{"compound": "SnSi2O6", "space_group": "C222, no. 21", "method": "PBE", "remark": "doubtful: the cell and its end members may not have kept one structure", "excess enthalpy over a mechanical mixture of P6422 SiO2 and P6422 SnO2 [meV/atom]": 4.085}